Simulation summary

Ba2NbSnO6 in No. 225 was studied in LDA, where its density of states within about 0.4 eV of the Fermi energy equals 0.299 states/eV per atom.
ilmenite-type LiNbO3 in R-3 (+4.5% shear strain between [1-100] and [11-20]) was studied in HSE06, where its calculated lowest direct bandgap equals 5.457 eV, its ΔE vs. the undeformed cell equals 4.036 meV per atom and its shear stress equals 2.544 GPa. In the lab, unstrained LiNbO3 (R3c) shows a smallest direct gap of 4.0 eV (single crystal, 298 K, direct transition).
Zr3RhAl3Sn2 in No. 189 was studied in PET-OMat-S (machine-learned potential), where its polycrystalline shear modulus in the Voigt-Reuss-Hill approximation equals 47.68 GPa, its E_VRH equals 124.0 GPa, its stiffness matrix element C11 equals 151.3 GPa, its stiffness matrix element C12 equals 79.34 GPa, its stiffness matrix element C13 equals 76.91 GPa and its stiffness matrix element C33 equals 166.2 GPa.
Ba2AuSb in P4/mmm was studied in PBEsol, where its lowest optical-branch frequency at the BZ center (negative for an imaginary mode) equals 20.13 cm⁻¹, its phonon contribution to the basal-plane electrical resistivity at 300 K equals 121.6 uOhm cm, its ρph(300 K) along c equals 37.90 uOhm cm, its dimensionless electron–phonon coupling λel-ph equals 0.431 and its electronic MFP λe (T = 300 K) equals 5.654 nm.
Within r2SCAN, BeHg2Zn2Se5 in No. 119 (under uniaxial strain of -2.4% in the [100] direction) is found to have a ΔE vs. the undeformed cell of 3.018 meV per atom and an applied uniaxial stress (σ > 0 for tension) of -1.696 GPa.
In2Sc3P2N3 in No. 12 was studied in HSE06 (remark: doubtful: it includes the strain energy of another functional's geometry), where its energy relative to the composition-weighted average of In2Sc3N5 and In2Sc3P5 in their C2/m forms equals 235.4 meV per atom.
Within r2SCAN, TaNbAs2O10 in No. 38 is found to have a theoretical density of 4.700 g cm⁻³, a mean nearest-neighbour (NN) spacing of 1.765 Å, an a-axis lattice constant of 6.782 Å, a b of 6.750 Å, a lattice parameter c of 9.010 Å and a mean bond length between the As site and its 5 nearest neighbours of 1.762 Å.
Within r2SCAN, Al2SiS in No. 122 is found to have an elastic Debye temperature θD of 500.3 K.
Within LDA+SOC, Ca3Ru2Au in No. 123 is found to have a density of states within about 0.2 eV of the Fermi energy of 0.930 states/eV per atom, a maximum local spin moment of 0.836 μ_B and a maximum absolute site-resolved orbital moment m_orb of 0.047 μ_B.
Within r²SCAN+D3(BJ)+SOC, Zr3TaC in No. 221 is found to have a formation enthalpy of -0.23 eV atom⁻¹.
Within PBEsol, ZnCrO3 in No. 148 is found to have a stiffness matrix element C13 of 127.4 GPa, a stiffness matrix element C33 of 253.1 GPa, a stiffness matrix element C44 of 21.53 GPa, a maximum local spin moment of 1.773 μ_B, a Voigt-Reuss-Hill Poisson ratio ν_VRH of 0.414 and a polycrystalline longitudinal sound velocity of 6.456 km s⁻¹.
Within PBEsol, LaIr2B2N in No. 139 (under uniaxial strain of +0.8% in the [001] direction) is found to have a calculated bandgap of 0.00 eV.
Within HSE06, Rb3AsSe4 in I-43m is found to have a theoretical density of 3.689 g cm⁻³, a mean nearest-neighbour (NN) spacing of 2.737 Å, an a-axis lattice constant of 8.352 Å and a mean bond length between the As site and its 4 nearest neighbours of 2.333 Å.
Rb4BiAsSb4 in Fmm2 was studied in r2SCAN, where its lowest optical-branch frequency at the BZ center (negative for an imaginary mode) equals 21.82 cm⁻¹.
Within vdW-DF2, Ba2ScAsO6 in No. 225 is found to have an effective mass of electrons of 0.58 m₀.
Within PBEsol, BeZnTe2 in No. 26 is found to have a total (electronic + ionic) dielectric constant of 9.9.
Within r2SCAN, CaAgAs in No. 186 is found to have a calculated bandgap of 0.23 eV.
CoPd5 in No. 65 was studied in EAM (force field) (remark: without LO-TO splitting), where its highest optical phonon frequency at Γ equals 227 cm⁻¹.
Al2BP3 in No. 156 (under uniaxial strain of +3% in the [0001] direction) was studied in r2SCAN (remark: without LO-TO splitting), where its highest optical phonon frequency at Γ equals 679 cm⁻¹.
V2Te in No. 129 was studied in HSEsol, where its calculated bandgap equals 0.00 eV.
Hf2PtS3Se3 in No. 156 was studied in optB88-vdW, where its calculated bandgap equals 0.36 eV.
Within HSE06, Ni2PtPd in No. 123 is found to have a magnetic moment per atom of 0.74 Bohr magnetons per atom.
CdB2SiO6 in R-3 was studied in r2SCAN, where its effective mass of electrons equals 0.57 m₀.
Ca2PdSn3 in No. 8 was studied in PBEsol, where its lowest optical-branch frequency at the BZ center (negative for an imaginary mode) equals 60.84 cm⁻¹, its dimensionless electron–phonon coupling λel-ph equals 0.610 and its electronic MFP λe (T = 300 K) equals 4.535 nm.